First-principles data

Within PBEsol + defect scattering theory, a W substitutional on Si in molybdenum disilicide (space group I4/mmm) (remark: not checked against measurements; only the initial slope, as a whole at.% may add far less; may not be converged with the cell's size) is found to have an average residual resistivity per at.% over crystal directions, dilute limit of 65.4 μΩ cm per at.%.
MoOF4 adsorbed on a full inhibitor layer of acetic acid (bound by AcOH + OH* → C2H3O2* + H2O; 3.4 per nm²), less one molecule per cell, on amorphous SiO₂ film surface with an areal OH density of 4.1/nm² (1.45 nm² supercell) was studied in transition-state theory on optB88-vdW//r2SCAN+rVV10 (remark: not checked against measurements; one patch of a glass that a learned potential made; the slab has a lower form; with estimated vibrations), where its Arrhenius E_des for intact molecular desorption at 400 °C equals 1.00 eV, its log10[k_des,mol (s⁻¹)] at 250 °C equals 8.2, its log10[k_des,mol (s⁻¹)] at 400 °C equals 10.4 and its log10[k_des,mol (s⁻¹)] at 550 °C equals 11.8.
the reaction CH3I* → CH3* + I* on Cu(111) was studied in optB88-vdW//rev-vdW-DF2 (remark: the same calculation in rev-vdW-DF2 missed its lab check), where its barrier height from the adsorbed reactant to the transition state equals 0.62 eV and its apparent activation barrier, referenced to the gas-phase reactant equals 0.01 eV.
A S interstitial in palladium (space group Fm3̄m) (most stable position, S coordination: 6 Pd, S source: S₂(g)) was studied in r2SCAN+rVV10 on rescaled r2SCAN geometries (remark: not checked against measurements; run without spin, though r2SCAN would give the crystal moments), where its E_sol (no ZPE) equals -0.58 eV and its E_sol incl. r2SCAN ZPE equals -0.53 eV.
Within LAK on r2SCAN geometries, an O atom (bonded to 1 Ga and 3 Zn at 1.87 to 2.08 Å) in a-InGaZnO₄ at a low density of 5.53 g/cm³ (melt-quench model no. 1, without defects) (remark: such values missed their lab check; a learned potential made the glass) is found to have a ¹⁷O QCC (C_Q) of -1.19 MHz.
Within transition-state theory on r2SCAN+rVV10, the reaction C3H7Si* → C3H7* + Si* at a full inhibitor layer of trichloro(propyl)silane (bound by Si(nPr)Cl3 → SiC3H7* + 3 Cl*; 2.0 per nm²) on clean (110) surface of molybdenum (1.54 nm² supercell) (remark: this method missed its lab check on layers' densities and losses; other bonds change too; the product can fall back, so it assumes a further step that takes 1 s; the products may lie far above their lowest places) is found to have a log10 of the net rate per site in s⁻¹ at 150 °C, ignoring competing reactions of -18.0, a log10 of the net rate per site in s⁻¹ at 250 °C, ignoring competing reactions of -14.6, a log10 of the net rate per site in s⁻¹ at 350 °C, ignoring competing reactions of -12.2 and a log10 of the net rate per site in s⁻¹ at 450 °C, ignoring competing reactions of -10.5.
Mo(CO)6 adsorbed on a full inhibitor layer of acetylacetone (enol) (bound by Hacac → C5H7O2* + ½ H2; 2.7 per nm²), less one molecule per cell, on clean (110) surface of tungsten (1.48 nm² supercell) was studied in transition-state theory on optB88-vdW//r2SCAN+rVV10 (remark: not checked against measurements; the adsorbed molecule has taken so much charge that it has all but reacted; with estimated vibrations), where its Arrhenius E_des for intact molecular desorption at 250 °C equals 4.51 eV, its log10[k_des,mol (s⁻¹)] at 150 °C equals -34.2, its log10[k_des,mol (s⁻¹)] at 250 °C equals -23.9 and its log10[k_des,mol (s⁻¹)] at 350 °C equals -17.0.
strontium subnitride (space group R3̄m) (r2SCAN-relaxed structure) was studied in LAK (remark: without dispersion, so weakly bound layers or chains may lie too far apart), where its resistivity–mean free path product for transport along a, constant-λ approximation equals 26.1 ×10⁻¹⁶ Ω m², its resistivity–mean free path product for transport along c, constant-λ approximation equals 291 ×10⁻¹⁶ Ω m² and its product of bulk resistivity and electron mean free path ρ0λ (constant λ, conductivity averaged over directions) equals 37.4 ×10⁻¹⁶ Ω m².